DFT results

compound & system & theory & remark & result \\
\hline
baddeleyite (ZrO₂) & diffusion of the C_O-V_O complex, path: the lowest for long-range travel along one line, charge 0 & GGA-PBEsol & not checked against measurements & lowest principal value of the saddle's elastic dipole less the ground state's orientation average (positive if it expands the crystal) -9.2 eV; middle principal value of the saddle's elastic dipole less the ground state's orientation average (positive if it expands the crystal) 12.8 eV; highest principal value of the saddle's elastic dipole less the ground state's orientation average (positive if it expands the crystal) 16.9 eV \\
hydroxylated m-HfO₂(-111) with terminal and bridging OH coverages of 2.3 and 2.3 nm⁻² & F atom (bonded to 2 Hf of the surface) of reacted ClF3 (split into ClF2 (on Hf) and F (on Hf)), at a coverage of 0.76/nm² & HSE06 ΔSCF on r2SCAN+rVV10 geometries & not checked against measurements; other products may be lower & core-level F 1s binding-energy shift (relative to F bonded to Cl in gaseous ClF3, the mean over its unlike such atoms) -3.29 eV \\
the reaction C2H5* → CH3* + CH2* on Al-terminated γ-TiAl(110) & - & harmonic transition-state theory on r2SCAN+rVV10//rev-vdW-DF2 & the same calculation in rev-vdW-DF2 missed its lab check on barriers; a lower minimum than the products' lies just after the saddle; the slab's lower magnetic state isn't used & log10 of the backward rate constant in s⁻¹ (300 °C, per site at unit coverages) -0.5 \\
bixbyite In₂O₃ & substitutional Ge impurity at the In site next to a substitutional N impurity at the O site (Ge_In–N_O), charge +3, spin 1/2, on the In site with 6 O at a mean 2.19 Å, about C1 symmetry, nucleus: In with 5 O at 2.09 to 2.17 Å, 3.03 Å from the atom with the most spin & PBEsol on HSE06 geometries & - & quadrupole coupling eQVzz/h of ¹¹⁵In 311 MHz; net spin on the atom (in its Voronoi cell) 0.006 electrons \\
CHCHCHC adsorbed on Si-terminated C54-TiSi2(111) & - & rev-vdW-DF2 & the surface itself rearranges & shortest bond from adsorbate C to surface Si 1.82 Å; shortest bond from adsorbate C to surface Ti 2.25 Å; C-C bond length within the adsorbate 1.42 Å; C-H bond length within the adsorbate 1.09 Å \\
dissociative electron ionisation of an isolated GaFI molecule into GaF⁺, atomic iodine and 2 outgoing electrons & - & CCSD(T)//ωB97X-D3(BJ) & not checked against measurements & thermochemical threshold energy at 0 K 11.27 eV \\
bare, unpassivated (110) RuAl & C atom (bonded to 3 F, and to Ru of the surface) of intact adsorbed CF3, at a coverage of 1.00/nm² & r2SCAN ΔSCF on r2SCAN+rVV10 geometries & not checked against measurements; at best metastable, as a reacted form is lower & core-level C 1s binding-energy shift (relative to C bonded to 4 H in gaseous CH4, after adding the adsorbate-free surface's work function) 3.16 eV; initial-state part of the C 1s shift (relative to C bonded to 4 H in gaseous CH4, after adding the adsorbate-free surface's work function) 6.66 eV; final-state (screening) part of the C 1s shift (relative to C bonded to 4 H in gaseous CH4, after adding the adsorbate-free surface's work function) -3.50 eV \\
added Ti atom in a-Ru₃₇Ta₃₇N₂₆ & atom relaxed after insertion at the largest voids, unweighted mean over sites & r²SCAN & a learned potential made the glass & Bader charge of Ti (at the easiest hop's saddle) 1.49 e; Bader volume of Ti (at the easiest hop's saddle) 9.2 Å³; magnetic moment of Ti (at the easiest hop's saddle) 0.0 μB; distance from Ti to its nearest atom (at the easiest hop's saddle) 2.04 Å \\